Cu$_{2}$O(111) (clean surface), surface Cu atom (bonded to O, and to Cl of the adsorbate; 0.7 Å below the adsorbate-free surface's top heavy atom; Cu-O 1.88 Å, Cu-adsorbate Cl 2.23 Å) beside reacted Si(nPr)Cl3 (split into C3H7Cl2Si (on Cu and O) and Cl (on Cu)), 0.81 nm⁻² coverage by HSE06 ΔSCF on r²SCAN+rVV10 geometries (remark: its lab check passed, but had no case like this; another termination may be more stable; the surface is metastable, as it has a lower form; includes a rearrangement of the slab; other products may be lower; less sure for a transition metal in a compound) => Cu 2p3/2 chemical shift referenced to the substrate's own Cu 2p3/2 line 0.46 eV